{"formula": "PbZnTe2", "case": "sheet, -0.5% biaxial strain in its plane", "xc": "PBE", "energy relative to the unstrained cell [meV/atom]": 0.441, "mean in-plane stress, positive in tension [N/m]": -0.301}
{"formula": "scheelite-type ZrSiO₄", "case": "(100) biaxial strain, ε = +2%", "xc": "PET-OMAD-S (machine-learned potential)", "energy relative to the unstrained cell [meV/atom]": 8.740, "mean in-plane stress, positive in tension [GPa]": 6.930}
{"formula": "rhombohedral Fe₃Co₃Si₂", "sg": "#160", "case": "(0001) biaxial strain, ε = -0.5%", "xc": "MACE-MPA-0 (machine-learned potential)", "energy relative to the unstrained cell [meV/atom]": 0.833, "mean in-plane stress, positive in tension [GPa]": -2.433}
{"formula": "HfSi5N8", "sg": "I-4", "case": "+0.8% uniaxial strain along [001]", "xc": "GFN1-xTB (tight binding)", "energy relative to the unstrained cell [meV/atom]": 0.307, "uniaxial stress, positive in tension [GPa]": 1.113}
{"formula": "cubic PbZr₃O₄F₆", "sg": "#225", "case": "+1.5% (001) biaxial strain, out-of-plane dimension fixed", "xc": "CHGNet 0.3.0 (machine-learned potential)", "energy relative to the unstrained cell [meV/atom]": 5.124, "mean in-plane stress, positive in tension [GPa]": 4.325}
{"formula": "triclinic SnGeSi₄", "sg": "#2", "case": "under uniaxial strain of -1.5% in the [010] direction, other dimensions fixed", "xc": "GFN1-xTB (tight binding)", "energy relative to the unstrained cell [meV/atom]": 2.382, "uniaxial stress, positive in tension [GPa]": -2.160}
{"formula": "hcp Al", "sg": "P63/mmc", "case": "+4.5% shear strain between [1-100] and [11-20]", "xc": "PBEsol", "remark": "doubtful", "energy relative to the unstrained cell [meV/atom]": 3.461}
{"formula": "orthorhombic Ag₅CuSn₂", "sg": "#25", "case": "-1.5% [100] uniaxial strain", "xc": "PBEsol", "remark": "doubtful", "energy relative to the unstrained cell [meV/atom]": 1.500}
{"formula": "NbTi3O8", "sg": "Immm", "case": "-1.5% biaxial strain in the (001) plane", "xc": "PET-OMat-S (machine-learned potential)", "energy relative to the unstrained cell [meV/atom]": 8.634, "mean in-plane stress, positive in tension [GPa]": -8.670}
{"formula": "CuGaS2", "sg": "P3m1", "case": "-2% biaxial strain in the (10-10) plane", "xc": "PBE", "energy relative to the unstrained cell [meV/atom]": 5.980, "mean in-plane stress, positive in tension [GPa]": -2.507}
{"formula": "wurtzite SiGe", "sg": "#186", "case": "(0001) biaxial strain, ε = +1.2%", "xc": "LDA", "energy relative to the unstrained cell [meV/atom]": 3.906, "mean in-plane stress, positive in tension [GPa]": 2.482}
{"formula": "monoclinic BaSrTi₂O₆", "sg": "#8", "case": "under uniaxial strain of +1% in the [100] direction, other dimensions fixed", "xc": "rigid-ion Morse (force field)", "remark": "doubtful", "energy relative to the unstrained cell [meV/atom]": 1.246, "uniaxial stress, positive in tension [GPa]": 3.095}
{"formula": "tetragonal Ge₂Si", "sg": "#119", "case": "(001) biaxial strain, ε = +1%", "xc": "GFN1-xTB (tight binding)", "energy relative to the unstrained cell [meV/atom]": 1.605, "mean in-plane stress, positive in tension [GPa]": 1.071}
{"formula": "trigonal GaAlN₂", "sg": "#156", "case": "+2% (0001) biaxial strain, out-of-plane dimension fixed", "xc": "PET-OMat-S (machine-learned potential)", "energy relative to the unstrained cell [meV/atom]": 12.35, "mean in-plane stress, positive in tension [GPa]": 8.473}
{"formula": "W6Ag", "sg": "Fmmm", "case": "+1.6% biaxial strain in the (100) plane, other dimensions held", "xc": "PET-OMAD-S (machine-learned potential)", "energy relative to the unstrained cell [meV/atom]": 13.44, "mean in-plane stress, positive in tension [GPa]": 8.144}
{"formula": "monoclinic Hf₃Nb₃CrN₇", "sg": "#8", "case": "+1.5% (010) biaxial strain, out-of-plane dimension fixed", "xc": "SevenNet-0 (machine-learned potential)", "energy relative to the unstrained cell [meV/atom]": 9.628, "mean in-plane stress, positive in tension [GPa]": 8.940}